wurtzite OZn (space group P63mc, hexagonal), lithium interstitial (Li_i), charge state +1
functional: GGA-PBEsol
distance from Li to O (the 4th to 6th nearest O): 2.59 Å
stretching force constant between Li and O (the 4th to 6th nearest O): -0.8 eV/Å²